Simulation summary

DFT (r2SCAN) gives neutral Zr<sub>Hf</sub> in a sheet of Hf<sub>2</sub>ZrS<sub>4</sub>Te<sub>2</sub> (36-atom cell, from the pure elements) a ΔE<sub>f</sub> of -0.1 eV.
Experimentally, Al2O3 (phase not stated) has a mean surface energy of 0.905 J/m² (polycrystal). PBE+D4 predicts that the (100) surface of θ-Al2O3 (space group C2/m) (11.5 Å film) (remark: doubtful: it includes the strain energy of another functional's geometry) has a surface energy σ of 0.9 J m⁻².
DFT (r2SCAN) gives the (10-10) WAl<sub>5</sub> surface (space group P6<sub>3</sub>22) (4.3 Å film) a work function Φ of 4.6 eV.
DFT-PBEsol gives Si<sub>P</sub> (site 3 of 4) in SnGeP<sub>4</sub>O<sub>14</sub> (space group P1) (25% Si) a total magnetization of the cell of 1 μ_B and a largest atomic spin magnetic moment of 0.239 μ_B.